First-principles data

| Compound | Space group | Functional | Remark | Magnetic moment per atom [μB/atom] |
|---|---|---|---|---|
| tin(IV) oxide | C2/m, No. 12 | r2SCAN meta-GGA | - | 0.00 |
| intermetallic LaBi2 | Cmce, No. 64 | r2SCAN meta-GGA | - | 0.00 |
| vanadium cobalt gallium silicide V12Co2GaSi | Fm-3, No. 202 | r2SCAN meta-GGA | the magnetic order is undecided | 0.01 |
| NaGeB3 | Pnnm, No. 58 | r2SCAN meta-GGA | - | 0.00 |
| PbS2 | C2/c | r2SCAN+rVV10 | - | 0.00 |
| tantalum selenide Ta2Se | P4/nmm, No. 129 | r2SCAN meta-GGA | - | 0.00 |
| CuHgGaGeTe5 | C2, No. 5 | HSE06 hybrid DFT | - | 0.00 |
| cesium cobalt phosphide CsCo2P2 | I4/mmm, No. 139 | r2SCAN meta-GGA | the magnetic order is undecided | 0.00 |
| intermetallic KCu2Au3 | P6/mmm, No. 191 | r2SCAN meta-GGA | - | 0.00 |
| Li2Mg12ScAlO16 | Pmmm, No. 47 | r2SCAN+rVV10 | - | 0.00 |
| KSi2P3 | C2/c, No. 15 | r2SCAN meta-GGA | - | 0.00 |
| Hf3TaV3C3Cl8 | P3m1, No. 156 | r2SCAN meta-GGA | - | 0.00 |
| TaB2 | I41/amd | r2SCAN meta-GGA | - | 0.00 |
| intermetallic Cu4ZnGa4Al3 | P-43m, No. 215 | r2SCAN meta-GGA | - | 0.00 |
| intermetallic LaMg4Pd | Pmma, No. 51 | r2SCAN meta-GGA | - | 0.00 |
| V3Si2O8 | Pc, No. 7 | r2SCAN+U | - | 0.00 |
| sodium strontium germanide NaSr2Ge2 | P4/mbm, No. 127 | r2SCAN meta-GGA | - | 0.00 |
| HNO3 | Cm, No. 8 | r2SCAN+rVV10 | - | 0.00 |
| copper titanium telluride Cu2TiTe3 | C2221, No. 20 | r2SCAN+rVV10 | - | 0.00 |
| cobalt palladium oxide Co2Pd3O9 | P-1, No. 2 | r2SCAN meta-GGA | - | 0.00 |
| NaTiWCo2As3 | P3m1, No. 156 | r2SCAN meta-GGA | - | 0.00 |
| lanthanum cobalt iridium boride La2CoIrB2 | P21, No. 4 | r2SCAN meta-GGA | - | 0.00 |
| CaCuB3As | I4/mmm, No. 139 | r2SCAN meta-GGA | - | 0.00 |
| RuAsSe | P21, No. 4 | r2SCAN+rVV10 | - | 0.00 |
| intermetallic Re3CoOs | P21/m, No. 11 | r2SCAN meta-GGA | the magnetic order is undecided | 0.15 |
| niobium palladium telluride Nb2PdTe6 | P-31m, No. 162 | r2SCAN+rVV10 | the magnetic order is undecided | 0.14 |
| lithium tantalum oxide Li4Ta2O7 | P-1, No. 2 | r2SCAN meta-GGA | - | 0.00 |
| LiBiSe2 | Fd-3m | r2SCAN+rVV10 | - | 0.00 |
| intermetallic K2NaAl3Sn15 | P1, No. 1 | r2SCAN+rVV10 | - | 0.00 |
| defect chalcopyrite mercury selenogallate | - | r2SCAN+rVV10 | - | 0.00 |
| Nb3BN | R-3, No. 148 | r2SCAN meta-GGA | - | 0.00 |
| hafnium(IV) oxide | P42/nmc, No. 137 | HSE06 hybrid DFT | - | 0.00 |